wurtzite GaN with 41.7% Sc on the cation sublattice ((0001) film, ε_xx = ε_yy = +3%, single SQS cell (Ga₂₈Sc₂₀N₄₈), lowest unconstrained switching pathway found, 48 f.u. switched) was studied in GGA-PBEsol (remark: not checked against measurements), where its polarization reversal barrier equals 46.3 meV per formula unit.

Within RPA@r2SCAN on r2SCAN+rVV10 geometries, polar orthorhombic (Pca21) HfO2 ((001) film at -3% biaxial strain, uniform polarization reversal through the tetragonal structure) (remark: not checked against measurements) is found to have a polarization reversal barrier of 85.5 meV per formula unit.

Pca2₁ HfO₂ with 3.12% Nb on cation sites and 1.56% N on anion sites (unstressed, a single quasi-random Hf₃₁NbO₆₃N supercell, uniform P reversal in which polar and spacer layers trade places) was studied in GGA-PBEsol (remark: not checked against measurements; another path to the same state is lower), where its polarization reversal barrier equals 86.4 meV per formula unit.

Pca21-phase HfO₂ in which Si fills adjacent cation planes normal to a in turn, on 12.5% of the cation sites (mechanically free, Hf₂₈Si₄O₆₄ cell, lowest of the unconstrained pathways found for reversing the polarization of 32 formula units) was studied in HSE06 on r2SCAN+rVV10 geometries (remark: not checked against measurements; the saddle is unconfirmed), where its polarization reversal barrier equals 14.1 meV per formula unit.

Within r²SCAN, Pca2₁ Hf₀.₅Zr₀.₅O₂ with 6.25% Ce on the cation sites ((001) film, ε_xx = ε_yy = -1%, single SQS cell (Hf₁₅Zr₁₅Ce₂O₆₄), lowest unconstrained switching pathway found, 32 f.u. switched) (remark: not checked against measurements) is found to have a polarization reversal barrier of 36.6 meV per formula unit.

Within HSE06 on r2SCAN+rVV10 geometries, wurtzite AlN with Zn on 8.33% of the cation sites and Si on 8.33% of the cation sites (stress-free, one quasi-random Al40Zn4Si4N48 cell, lowest unconstrained path found for polarization reversal in 48 formula units) (remark: not checked against measurements) is found to have a polarization reversal barrier of 86.6 meV per formula unit.

polar orthorhombic (Pca21) ZrO2 with N on 3.12% of the anion sites and compensating vacancies on 1.56% of the O sites (stress-free, Zr32O61N2 cell, uniform polarization reversal with oxygen crossing the cation planes, through Pbcm) was studied in r2SCAN+rVV10 (remark: not checked against measurements), where its polarization reversal barrier equals 146.2 meV per formula unit, its energy offset of the reversed-polarization state from the starting state, without dopant migration equals 18.6 meV per formula unit and its P_s = ΔP/2 along the c axis equals 66.6 μC cm⁻².

Within LDA, polar orthorhombic (Pca21) HfO2 with Gd on 6.25% of the cation sites, Sc on 6.25% of the cation sites and compensating vacancies on 3.12% of the O sites (stress-free, one quasi-random Hf28Gd2Sc2O62 cell, lowest unconstrained path found for polarization reversal in 32 formula units) (remark: not checked against measurements) is found to have a polarization reversal barrier of 28.3 meV per formula unit.

polar Pca2₁ HfO₂ containing Mg on 3.12% of cation sites together with compensating O-site vacancies on 1.56% of O sites (+1% biaxially strained (111) film, disorder represented by a single Hf₃₁MgO₆₃ SQS, concerted polarization flip via Pbcm as the oxygens pass between cations from one side of their plane to the other) was studied in LDA (remark: not checked against measurements), where its polarization reversal barrier equals 164.2 meV per formula unit, its energy offset of the reversed-polarization state from the starting state, without dopant migration equals -0.6 meV per formula unit and its P_s = ΔP/2 along the c axis equals 67.5 μC cm⁻².

Within LDA, wurtzite Al₀.₆₇Sc₀.₃₃N with 8.33% Y on the cation sublattice (fully relaxed, one Al₂₈Sc₁₆Y₄N₄₈ SQS, uniform switching through the layered hexagonal (P6_3/mmc) structure) (remark: not checked against measurements) is found to have a polarization reversal barrier of 52.7 meV per formula unit and an energy offset of the reversed-polarization state from the starting state, without dopant migration of 4.3 meV per formula unit.

Within HSE06 on r2SCAN+rVV10 geometries, polar Pca2₁ Hf₀.₅Zr₀.₅O₂ containing Mg on 3.12% of cation sites together with compensating O-site vacancies on 1.56% of O sites ((001)-oriented film at -3% epitaxial strain, biaxial, one Zr₁₆Hf₁₅MgO₆₃ special quasirandom structure, uniform switching in which polar layers become spacers and vice versa) (remark: not checked against measurements) is found to have a polarization reversal barrier of 62.1 meV per formula unit.

polar orthorhombic (Pca21) ZrO2 with Y on 6.25% of the cation sites and Ta on 6.25% of the cation sites (stress-free, one quasi-random Zr28Y2Ta2O64 cell, uniform polarization reversal through the tetragonal structure) was studied in r2SCAN+rVV10 (remark: not checked against measurements), where its polarization reversal barrier equals 37.5 meV per formula unit, its energy offset of the reversed-polarization state from the starting state, without dopant migration equals -3.5 meV per formula unit and its P_s = ΔP/2 along the c axis equals 52.9 μC cm⁻².

Within LDA, wurtzite ZnO with Mg on 50% of the cation sites ((0001) film at -2% biaxial strain, one quasi-random Zn24Mg24O48 cell, lowest unconstrained path found for polarization reversal in 48 formula units) (remark: not checked against measurements) is found to have a polarization reversal barrier of 64.4 meV per formula unit.

Pca2₁ Hf₀.₅Zr₀.₅O₂ with 6.25% Si on the cation sites (fully relaxed, one Hf₁₅Zr₁₅Si₂O₆₄ SQS, uniform switching through the tetragonal P4_2/nmc structure) was studied in HSE06 on r2SCAN+rVV10 geometries (remark: not checked against measurements; the path passes a structure below both polar states; the tetragonal structure is distorted), where its polarization reversal barrier equals 13.4 meV per formula unit.

Within HSE06 on r2SCAN+rVV10 geometries, polar Pca2₁ Hf₀.₅Zr₀.₅O₂ containing In on 12.5% of cation sites together with compensating O-site vacancies on 3.12% of O sites (fully relaxed, one Hf₁₄Zr₁₄In₄O₆₂ SQS, uniform switching through the tetragonal P4_2/nmc structure) (remark: not checked against measurements; the tetragonal structure is distorted) is found to have a polarization reversal barrier of 29.4 meV per formula unit.

polar orthorhombic (Pca21) Hf0.5Zr0.5O2 with La on 6.25% of the cation sites and compensating vacancies on 1.56% of the O sites ((111) film at +1% biaxial strain, one quasi-random Hf15Zr15La2O63 cell, lowest unconstrained path found for polarization reversal in 32 formula units) was studied in LDA (remark: not checked against measurements; may be too low), where its polarization reversal barrier equals 26.6 meV per formula unit.

Within HSE06 on r2SCAN+rVV10 geometries, polar orthorhombic Hf₀.₅Zr₀.₅O₂ (space group Pca2₁) ((111)-oriented film at -2% epitaxial strain, biaxial, one Hf₁₆Zr₁₆O₆₄ special quasirandom structure, uniform switching in which polar layers become spacers and vice versa) (remark: not checked against measurements) is found to have a polarization reversal barrier of 40.7 meV per formula unit.

Within GGA-PBEsol, Si-doped o-HfO₂ (Pca2₁) at 6.25% of the cation sites, with the dopants layered in successive adjacent cation planes perpendicular to b (uniform P → −P switching, O through the cation planes via Pbcm, unstressed Hf₃₀Si₂O₆₄ cell) (remark: not checked against measurements) is found to have a polarization reversal barrier of 182.7 meV per formula unit, an energy offset of the reversed-polarization state from the starting state, without dopant migration of 7.6 meV per formula unit and a P_s = ΔP/2 along the c axis of 77.4 μC cm⁻².

Within HSE06 on r2SCAN+rVV10 geometries, wurtzite GaN with 4.17% B on the cation sublattice (0 GPa, one Ga₄₆B₂N₄₈ quasirandom supercell, lowest of the unconstrained ferroelectric switching paths found, 48 formula units) (remark: not checked against measurements) is found to have a polarization reversal barrier of 104.8 meV per formula unit.

Pca2₁ HfO₂ with 6.25% C on the cation sites (0 GPa, one Hf₃₀C₂O₆₄ quasirandom supercell, lowest of the unconstrained ferroelectric switching paths found, 32 formula units) was studied in HSE06 on r2SCAN+rVV10 geometries (remark: not checked against measurements), where its polarization reversal barrier equals 35.7 meV per formula unit.

wurtzite GaN co-doped with Ca (4.17% of cation sites) and Nb (2.08% of cation sites) (fully relaxed, one Ga₄₅Ca₂NbN₄₈ SQS, uniform switching through the layered hexagonal (P6_3/mmc) structure) was studied in GGA-PBEsol (remark: not checked against measurements), where its polarization reversal barrier equals 401.1 meV per formula unit, its energy offset of the reversed-polarization state from the starting state, without dopant migration equals 0.7 meV per formula unit and its P_s = ΔP/2 along the c axis equals 130.6 μC cm⁻².

Within LDA, polar orthorhombic (Pca21) HfO₂ with Al on 6.25% of the cation sites and compensating vacancies on 1.56% of the O sites, with the dopants filling adjacent cation planes in turn, normal to the polar phase's b axis (uniform P → −P switching, O through the cation planes via Pbcm, unstressed Hf₃₀Al₂O₆₃ cell) (remark: not checked against measurements) is found to have a polarization reversal barrier of 170.6 meV per formula unit, an energy offset of the reversed-polarization state from the starting state, without dopant migration of 0.0 meV per formula unit and a P_s = ΔP/2 along the c axis of 73.0 μC cm⁻².

polar orthorhombic (Pca21) ZrO2 with Y on 12.5% of the cation sites, Ce on 6.25% of the cation sites and compensating vacancies on 3.12% of the O sites (stress-free, one quasi-random Zr26Y4Ce2O62 cell, uniform polarization reversal through the tetragonal structure) was studied in r²SCAN (remark: not checked against measurements; the polar phase is strongly distorted; includes an atom's hop to another site), where its polarization reversal barrier equals 11.1 meV per formula unit, its energy offset of the reversed-polarization state from the starting state, without dopant migration equals 4.9 meV per formula unit and its P_s = ΔP/2 along the c axis equals 29.2 μC cm⁻².

Within r2SCAN+rVV10, wurtzite Al₀.₆₇Sc₀.₃₃N with 2.08% La on the cation sublattice (fully relaxed, one Al₃₁Sc₁₆LaN₄₈ SQS, uniform switching through the layered hexagonal (P6_3/mmc) structure) (remark: not checked against measurements) is found to have a polarization reversal barrier of 107.5 meV per formula unit, an energy offset of the reversed-polarization state from the starting state, without dopant migration of 12.0 meV per formula unit and a P_s = ΔP/2 along the c axis of 109.4 μC cm⁻².